DFT results

| Compound | Symmetry | Functional | Formation energy [eV/atom] | experiment |
|---|---|---|---|---|
| Bi1 Li1 Sb2 | P3̄m1, #164 | DFT (PBEsol) | -0.14 | - |
| Na3TmHg2Pb2 | P4/mmm | r2SCAN meta-GGA | -0.34 | - |
| K1 O3 W1 | Pm3̄m, #221 | r2SCAN meta-GGA | -2.33 | - |
| GeSiSbP3 | Pnma | r²SCANh | -0.07 | - |
| K2NaCl3 | Cmmm | r2SCAN meta-GGA | -2.15 | - |
| Si₂CN₂H₂ | Cmc2₁, #36 | r2SCAN meta-GGA | -0.74 | - |
| Z phase (CrNbN) | - | r²SCAN+rVV10 | -0.88 | - |
| Ga2 Ge2 Mg1 O8 | P3̄, #147 | r2SCAN meta-GGA | -2.06 | - |
| cubic perovskite sodium metaantimonate | - | HSE06 hybrid DFT | -1.50 | - |
| CsCrI3 | C2/c | r²SCAN+rVV10 | -1.09 | - |
| C1 I1 Th1 | C2/m, #12 | r²SCAN+rVV10 | -1.03 | - |
| Cu2 Ir1 S4 Sc1 | Pm, #6 | r2SCAN meta-GGA | -0.85 | - |
| Li2Mo3Ir15 | P2/m | r2SCAN meta-GGA | -0.26 | - |
| Ir3 P2 Sc3 Si1 | P6̄2m, #189 | r2SCAN meta-GGA | -1.36 | - |
| B5 Ga1 Nb3 | P6̄2m, #189 | r2SCAN meta-GGA | -0.45 | - |
| SrHg2 | P6/mmm | r²SCAN+rVV10 | -0.57 | - |
| thallous iodide (TlI) | Cmcm, #63 | rev-vdW-DF2 | -0.64 | formation enthalpy = -29.6 kcal/mol (single crystal, 298 K) |
| titanium orthosilicate (TiSiO₄) | Cmmm, #65 | r2SCAN meta-GGA | -3.03 | - |
| SrPbS2 | P4/mmm | r2SCAN meta-GGA | -1.58 | - |
| indium(II) oxide (InO) | I4/mmm, #139 | DFT (PBEsol) | -1.36 | - |
| Sb4 Te3 | R3̄m, #166 | rev-vdW-DF2 | -0.08 | - |
| C2 O3 Sc1 | P1̄, #2 | r²SCAN+rVV10 | -1.88 | - |
| zinc diarsenide (ZnAs₂) | Pna2₁, #33 | r²SCAN+D4 | -0.21 | ZnAs2 (P21/c): formation enthalpy = -10 kcal/mol (298 K) |
| Ti3Be2C2N2 | R-3m | r2SCAN meta-GGA | -1.18 | - |